Calculated properties

formula & symmetry & functional & result \\
\hline
C36 MgNi2 & - & r²SCAN+rVV10 & width of the hyperbolic range of photon energy 0.00 eV; chroma C* 6; lightness L* 83; redness a* 0.00; yellowness b* 6; least plasma energy over polarisations 2.27 eV \\
Hf5Al2C3 & R-3m & r2SCAN & width of the hyperbolic range of photon energy 0.00 eV; chroma C* 5; lightness L* 72; redness a* 5; yellowness b* 1; least plasma energy over polarisations 1.83 eV \\
Sc3RhSi3 & Pnma & r2SCAN & width of the hyperbolic range of photon energy 0.00 eV; chroma C* 0.0; lightness L* 73.8; redness a* 0.00; yellowness b* 0.0; least plasma energy over polarisations 1.63 eV \\
Ta4FeGa & P4/mcc & r2SCAN & width of the hyperbolic range of photon energy 0.00 eV; chroma C* 4; lightness L* 79; redness a* -1; yellowness b* 3; least plasma energy over polarisations 1.57 eV \\
CaCu2Ga2 & P4/nmm & r2SCAN & width of the hyperbolic range of photon energy 0.00 eV; chroma C* 7; lightness L* 89; redness a* -2; yellowness b* 6; least plasma energy over polarisations 4.48 eV \\
La4IrSe3 & R-3m & r²SCAN+rVV10 & width of the hyperbolic range of photon energy 0.00 eV; chroma C* 12; lightness L* 55; redness a* -6; yellowness b* -10; least plasma energy over polarisations 2.99 eV \\
Hf2Zr2N3 & C2/m & r2SCAN & width of the hyperbolic range of photon energy 0.00 eV; chroma C* 6; lightness L* 82; redness a* -2; yellowness b* 6; least plasma energy over polarisations 3.74 eV \\
Sr2ZnIn3 & Cm & r2SCAN & width of the hyperbolic range of photon energy 0.00 eV; chroma C* 1; lightness L* 82; redness a* -1; yellowness b* 1; least plasma energy over polarisations 2.88 eV \\
CaMgAl & Cmcm & r2SCAN & width of the hyperbolic range of photon energy 0.00 eV; chroma C* 4; lightness L* 84; redness a* 3; yellowness b* 3; least plasma energy over polarisations 3.64 eV \\
RePd3 & C2/m & r²SCAN+rVV10 & width of the hyperbolic range of photon energy 0.00 eV; chroma C* 2; lightness L* 85; redness a* 0.00; yellowness b* -2; least plasma energy over polarisations 3.39 eV \\
ZrSnTe & P4/nmm & r2SCAN & width of the hyperbolic range of photon energy 0.40 eV; chroma C* 1; lightness L* 74.8; redness a* 1; yellowness b* 0.0; least plasma energy over polarisations 0.81 eV \\
ZrNbCu & P4/nmm & r2SCAN & width of the hyperbolic range of photon energy 0.00 eV; chroma C* 0.0; lightness L* 79.5; redness a* 0.00; yellowness b* 0.0; least plasma energy over polarisations 3.51 eV \\
HfMoTc & Cmcm & r²SCAN+rVV10 & width of the hyperbolic range of photon energy 0.00 eV; chroma C* 1; lightness L* 81; redness a* -1; yellowness b* -1; least plasma energy over polarisations 4.56 eV \\
MgTa3Fe8 & P3m1 & r2SCAN & width of the hyperbolic range of photon energy 0.00 eV; chroma C* 2; lightness L* 80; redness a* -1; yellowness b* 1; least plasma energy over polarisations 2.69 eV \\
Mg4MnB10 & P6/mmm & r2SCAN & width of the hyperbolic range of photon energy 0.00 eV; chroma C* 4; lightness L* 72.7; redness a* -1; yellowness b* 4; least plasma energy over polarisations 2.04 eV \\
ScHfTi2Sb2 & I4mm & r2SCAN & width of the hyperbolic range of photon energy 0.00 eV; chroma C* 7; lightness L* 74.7; redness a* 1; yellowness b* 7; least plasma energy over polarisations 1.55 eV \\
UFe2Si2 & I4/mmm & r2SCAN & width of the hyperbolic range of photon energy 0.00 eV; chroma C* 5; lightness L* 76; redness a* -1; yellowness b* 5; least plasma energy over polarisations 3.31 eV \\
Nd2Mg & Cmcm & r2SCAN & width of the hyperbolic range of photon energy 0.00 eV; chroma C* 2; lightness L* 81.9; redness a* 2; yellowness b* -1; least plasma energy over polarisations 1.72 eV \\
ZrSi2-type LuGe2 & - & r2SCAN & width of the hyperbolic range of photon energy 0.00 eV; chroma C* 6; lightness L* 78; redness a* 4; yellowness b* 4; least plasma energy over polarisations 3.88 eV \\
TiVC2 & R-3m & r2SCAN & width of the hyperbolic range of photon energy 0.00 eV; chroma C* 7; lightness L* 74; redness a* 0.00; yellowness b* -7.1; least plasma energy over polarisations 4.78 eV \\
TbWC2 & Pnma & r2SCAN & width of the hyperbolic range of photon energy 0.00 eV; chroma C* 3; lightness L* 73.9; redness a* 1; yellowness b* 3; least plasma energy over polarisations 2.46 eV \\
CaNi2Ge2 & I4/mmm & r2SCAN & width of the hyperbolic range of photon energy 0.00 eV; chroma C* 6; lightness L* 68; redness a* 5; least plasma energy over polarisations 5.29 eV; ratio of the second-greatest to the greatest of the three principal plasma energies 1 \\
Ti4CN3 & R-3m & r²SCAN+rVV10 & width of the hyperbolic range of photon energy 0.00 eV; chroma C* 14; lightness L* 61; redness a* 14; yellowness b* 4; least plasma energy over polarisations 5.61 eV \\
Sc4GeTe3 & P2/c & r2SCAN & width of the hyperbolic range of photon energy 0.00 eV; chroma C* 4; lightness L* 67; redness a* 0.00; yellowness b* 4; least plasma energy over polarisations 2.41 eV \\